Formula & Space group & Theory & Result \\
\hline
GaZn2Rh4Zr & P4/mmm & DFT (r2SCAN) & heat of formation -0.78 eV/atom \\
LiLa2SbO6 & P21/c & DFT (r2SCAN) & number of electrons in occupied 5d states per La atom 1.1; La 5d-band center vs. VBM (occupied states) -2.09 eV; number of electrons in occupied 4f states per La atom 0.2; La 4f-band center vs. VBM (occupied states) -1.26 eV; number of electrons in occupied 5s states per Sb atom 0.7; Sb 5s-band center vs. VBM (occupied states) -7.05 eV \\
Yb2TbPrS6 & P2_1/m & r²SCAN+rVV10 & net moment μ_net not counting the 4f electrons of Pr and Tb 0.00 μB per formula unit \\
Y2CrAuC & P4/mmm & DFT (r2SCAN) & reflectance at a wavelength of 450 nm 44 %; reflectance at a wavelength of 550 nm 41 %; reflectance at a wavelength of 633 nm 47 %; reflectance at a wavelength of 650 nm 47 % \\
Sc4TeS2 & Cmcm & DFT (r2SCAN) & mean atoms-in-molecules (AIM) charge on Sc 1.33 e; mean atoms-in-molecules (AIM) charge on Te -1.69 e; mean atoms-in-molecules (AIM) charge on S -1.82 e \\
K3Na2TiF9 & P-3m1 & DFT (r2SCAN) & mean atomic volume 15.2 Å³ per atom \\
CrMoW6 & Cmmm & DFT (r2SCAN) & L* (CIELAB colour) 79; a* 0.00; CIE 1976 b* coordinate 0.00; C* 0.00 \\
Ga5PdIr4 & P4/mmm & DFT (r2SCAN) & number of electrons in occupied 5d states per Ir atom 8.1; normalized first moment of the occupied Ir 5d projected density of states about EF -3.37 eV; number of electrons in occupied 4d states per Pd atom 9.3; normalized first moment of the occupied Pd 4d projected density of states about EF -3.81 eV; number of electrons in occupied 4s states per Ga atom 1.0; normalized first moment of the occupied Ga 4s projected density of states about EF -8.38 eV \\
Zn2Ni5Ce2 & R-3m & DFT (r2SCAN) & Ce 5d partial density of states at the Fermi level per eV per Ce atom 0.69; Ce 4f partial density of states at the Fermi level per eV per Ce atom 2.39; Ni 3d partial density of states at the Fermi level per eV per Ni atom 0.46; Zn 3d partial density of states at the Fermi level per eV per Zn atom 0.018 \\
Ir2Ni & I4/mmm & DFT (r2SCAN) & Drude plasma energy ħΩ_p 7.57 eV; rms band velocity at the Fermi level 5.37 ×10⁵ m/s; resistivity–mean free path product (ρλ) 4.89 ×10⁻¹⁶ Ω m²; smallest principal plasma frequency 7.28 eV; ħω_p (max) 7.72 eV; ρ × λ (best axis) 4.64 ×10⁻¹⁶ Ω m² \\
Rb4AgI2Br & P2/m & r²SCAN+rVV10 & heat of formation -1.27 eV/atom \\
CaPd3Al5 & Cmcm & DFT (r2SCAN) & absorption cross section per particle volume (C_abs/V) for a small sphere immersed in water, 400 to 700 nm 26 μm²/μm³; absorption cross section per particle volume (C_abs/V) for a small sphere immersed in water, 700 to 1350 nm 3.7 μm²/μm³ \\
Ag4Al7 & Cm & DFT (r2SCAN) & real part of the dielectric constant at a wavelength of 633 nm -24; imaginary part of the dielectric function at 633 nm 22 \\
MoWVNb & F-43m & DFT (r2SCAN) & reflectance at a wavelength of 450 nm 58 %; reflectance at a wavelength of 550 nm 58 %; reflectance at a wavelength of 633 nm 59 %; reflectance at a wavelength of 650 nm 59 % \\
Sc6Ni5Cu & Cmmm & DFT (r2SCAN) & density of states at the Fermi energy 0.66 per eV per atom \\
Mg2Na3P5O16 & P2/c & DFT (r2SCAN) & number of electrons in occupied 3p states per P atom 1.1; P 3p-band center vs. VBM (occupied states) -5.48 eV; number of electrons in occupied 2p states per O atom 5.1; O 2p-band center vs. VBM (occupied states) -2.91 eV \\
CaPt2Zn3 & Cmcm & DFT (r2SCAN) & Drude plasma energy ħΩ_p 3.77 eV; rms band velocity at the Fermi level 5.65 ×10⁵ m/s; resistivity–mean free path product (ρλ) 22.2 ×10⁻¹⁶ Ω m²; smallest principal plasma frequency 2.77 eV; ħω_p (max) 4.90 eV; ρ × λ (best axis) 14.2 ×10⁻¹⁶ Ω m² \\
Na2HgSnCl6 & R3 & r²SCAN+rVV10 & electron effective mass in the ab plane 0.96 mₑ; conduction-band effective mass along c 0.89 mₑ \\
Sn3MgCa4 & I4/mcm & DFT (r2SCAN) & unscreened free-carrier plasma energy ħω_p 2.59 eV; minimum unscreened plasma energy over polarizations 1.93 eV; position of the lowest plasmon resonance 12.09 eV; solar absorptance αs (opaque) 54 %; daylight transmittance of a 10 nm film 23 %; width of the energy range where the principal components of Re ε differ in sign 0.07 eV \\
Ti5Sb3 & P63/mcm & DFT (r2SCAN) & calculated band-gap energy (incl. SOC) 0.00 eV \\
In4CuIrSc2 & Amm2 & DFT (r2SCAN) & number of electrons in occupied 5s states per In atom 1.1; normalized first moment of the occupied In 5s projected density of states about EF -6.22 eV; number of electrons in occupied 5p states per In atom 2.4; normalized first moment of the occupied In 5p projected density of states about EF -3.22 eV \\
Pd5Se2 & C2/c & DFT (r2SCAN) & unscreened free-carrier plasma energy ħω_p 2.72 eV; minimum unscreened plasma energy over polarizations 2.56 eV; plasmonic FOM (−Re ε/Im ε) at 633 nm 0.23; solar absorptance αs (opaque) 41 %; daylight transmittance of a 10 nm film 32 %; mean imaginary part of the interband dielectric function from 800 to 2500 nm 44 \\
Pd5YCaGe2 & P4/mmm & DFT (r2SCAN) & average Bader volume of Ca 11.8 Å³; average Bader volume of Y 15.6 Å³; average Bader volume of Pd 19.8 Å³; average Bader volume of Ge 16.9 Å³ \\
Ba2Ac2Te5 & Cmce & r²SCAN+rVV10 & heat of formation -2.01 eV/atom \\
KCuPdSe5 & P21/m & r²SCAN shifted to the HSE06 gap & static refractive index n(0) 3.00; high-frequency dielectric constant ε∞ 8.97; index of refraction n for 589 nm light 4.31; long-wavelength Δn 0.171; birefringence (λ = 589 nm) 1.155; threshold energy for direct absorption of 1 per micrometer 1.89 eV \\
Zn3Ag4MgLa2 & P-4m2 & DFT (r2SCAN) & L* (CIELAB colour) 84; a* 0.00; CIE 1976 b* coordinate 11; C* 11 \\
Al2Ti6Ge & P-62m & DFT (r2SCAN) & worst-axis resistivity scaling figure of merit ρ0 × λ 52.4 ×10⁻¹⁶ Ω m² \\
RhLa6Cl11 & C2/m & r²SCAN+rVV10 shifted to the HSE06 gap & refractive index at 589 nm for light polarized at 41° to a 1.92; principal index of refraction at λ = 589 nm with vibration direction 47° from c 2.17; refractive index at 589 nm for light polarized along b 2.66 \\
SnIn4CaSe8 & R3m & r²SCAN+rVV10 & number of electrons in occupied 4p states per Se atom 4.6; normalized first moment of the occupied Se 4p projected density of states about EF -3.18 eV \\
Hf3TiRh2 & P4/mmm & DFT (r2SCAN) & heat of formation -0.62 eV/atom \\
Ba2AgTeO6 & I4/m & DFT (r2SCAN) & C16 -2.3 GPa \\
gold(III) phosphate & C2/c & DFT (r2SCAN) & average Bader volume of Au 19.2 Å³; average Bader volume of P 2.8 Å³; average Bader volume of O 15.4 Å³ \\